Simulation summary

the Rh(EtCp)(cod)/purge/O₃/purge/H₂/purge recipe for thermal ALD of Rh on Rh(211) (doses: 10 Pa for 2 s then 100 Pa for 10 s then 100 Pa for 10 s, with 5 s purges, cod: 1,5-cyclooctadiene) was studied in a mean-field microkinetic model on optB88-vdW//rev-vdW-DF2 (worse than guessing on published processes) (remark: this model missed its lab check; every site acts as a step edge in the model; the precursor already loosens a ligand as it lands; the model has no sink for the precursor's carbon, so any that stays limits growth; saturation is unsure, as dense layers rebuild the surface; self-limited growth), where its net Rh growth per cycle (200 °C) equals 1.1 atoms/nm², its net Rh growth per cycle (300 °C) equals 1.4 atoms/nm² and its net Rh growth per cycle (400 °C) equals 1.4 atoms/nm².